According to r²SCAN, Mg on Ga's site at the As core of the perfect 60° dislocation in GaAs (F-43m) (Burgers vector 1/2⟨110⟩, line along ⟨110⟩, glide plane (111), core structure: glide set, with a 5/7 ring and a single period, one defect per 16.0 Å of line) (remark: this method missed its lab check in Si; includes the potential of a charged line, which depends on the cell) has a binding energy to the dislocation (positive = attractive) at a Fermi level 0.16 eV above the VBM of 0.94 eV and a binding energy to the dislocation (positive = attractive) at a Fermi level 0.72 eV above the VBM of 0.72 eV.